Within HSE06@PBE, a (11-20)-oriented delafossite AgAlO2 surface (R-3m) (film 4.4 angstroms in thickness) is found to have an electron affinity of 3.61 eV.

a (10-10)-oriented GaInO6Sc2 surface (P-3m1) (film 8.7 angstroms in thickness) was studied in PBEsol, where its electron affinity equals 3.89 eV.

Within r2SCAN, a sheet of SiH (P-3m1) (2 layers) is found to have an electron affinity of 2.91 eV.

A sheet of MoWSe4 (C2/m) (1 layer) was studied in PBE+D3(BJ), where its electron affinity equals 3.65 eV.

Within RPBE, an ultrathin sheet of S7SeSn2Zr2 (remark: doubtful) is found to have an electron affinity of 6.10 eV.

Within PBEsol, a (100)-oriented HfMoO5 surface (Pmn2_1) (film 5.7 angstroms in thickness) is found to have an electron affinity of 4.54 eV.

a (001)-oriented beta-NOTa surface (P2_1/c) (film 7.6 angstroms in thickness) was studied in SCAN, where its electron affinity equals 5.03 eV.

a (11-20)-oriented AlIn4P3Sb2 surface (R3m) (film 6.4 angstroms in thickness) was studied in r2SCAN, where its electron affinity equals 4.59 eV.

The (100) surface of matlockite-type SrFCl (P4/nmm) (8.3 Å film) was studied in vdW-DF2, where its electron affinity equals 1.36 eV.

Within PBE+D3(BJ), an ultrathin sheet of Cl4MgZn (P2/m) (1 monolayer) is found to have an electron affinity of 3.31 eV.

The (100) surface of SiO2 (P21) (13.1 Å film) was studied in PBEsol, where its electron affinity equals 5.03 eV. Measurements on SiO2 (phase not stated) find an electron affinity of 0.9 eV.

A sheet of Al4Ga2Se3S3 was studied in HSEsol, where its electron affinity equals 3.77 eV.

A sheet of HfSn3S8 (P-3m1) (3 layers) was studied in HSE06@PBE, where its electron affinity equals 5.55 eV.

Within PBE, a (100)-oriented HfO4W surface (P2_1) (film 5.0 angstroms in thickness) is found to have an electron affinity of 4.45 eV.

Within PBE, a (11-20)-oriented MgO2Zn surface (R-3m) (film 4.6 angstroms in thickness) is found to have an electron affinity of 4.14 eV.

An ultrathin sheet of Br2GeLa2 (R-3m) (3-layer) was studied in PBE0@PBE, where its electron affinity equals 3.79 eV.

Within r2SCAN, an ultrathin sheet of BP (P-6m2) (2-layer) (remark: doubtful) is found to have an electron affinity of 4.40 eV.

The (0001) surface of Y2O3 (R-3c) (5.0 Å film) was studied in WC, where its electron affinity equals 0.55 eV. When Y2O3 (Ia-3) is measured, the electron affinity is 1.84 eV.

Within r2SCAN, a sheet of MoS2 is found to have an electron affinity of 4.39 eV.

The (010) surface of InGaS3 (Cc) (13.3 Å film) was studied in rSCAN, where its electron affinity equals 4.35 eV.

The (010) surface of Li2TiO3 (Immm) (7.9 Å film) was studied in PBEsol+U, where its electron affinity equals 2.52 eV.

Within r2SCAN, a (100)-oriented cubic GeTe surface (Fm-3m) (film 6.0 angstroms in thickness) is found to have an electron affinity of 3.45 eV. When GeTe (R3m) is measured, the electron affinity is 4.2 eV (2e+20 carriers per cm³, from Al-Al2O3-GeTe junction, tunnelling).

Within r2SCAN, Mo_{W} in a sheet of S2W (1/12 substitution) is found to have an electron affinity of 4.08 eV.

The (010) surface of Ga2Al3P3As2 (Cm) (5.9 Å film) was studied in PBE, where its electron affinity equals 4.97 eV.

An ultrathin sheet of Sb2Te3 (R-3m) (1 monolayer) was studied in revPBE+D3(BJ), where its electron affinity equals 4.00 eV.

Within HSE06@PBE, a (100)-oriented matlockite-type BrFPb surface (film 6.2 angstroms in thickness) is found to have an electron affinity of 3.00 eV.

Within RPBE, a (010)-oriented AlAs3GaIn surface (Imm2) (film 8.3 angstroms in thickness) is found to have an electron affinity of 3.81 eV.

Within LDA, a (110)-oriented anatase O2Ti surface (film 5.3 angstroms in thickness) is found to have an electron affinity of 4.71 eV. Experiment gives O2Ti (anatase, I41/amd) an electron affinity of 3.9 eV.

a (11-20)-oriented KLuS2 surface (R-3m) (film 6.0 angstroms in thickness) was studied in PBE, where its electron affinity equals 2.38 eV.

Within PBE+D3(BJ), a (010)-oriented GeN4Si2 surface (P2_1/m) (film 4.4 angstroms in thickness) is found to have an electron affinity of 5.11 eV.

The (100) surface of Al2PAs (Pmn21) (9.9 Å film) was studied in WC, where its electron affinity equals 4.66 eV.

A sheet of InSbSe3 was studied in r2SCAN (remark: doubtful), where its electron affinity equals 5.08 eV.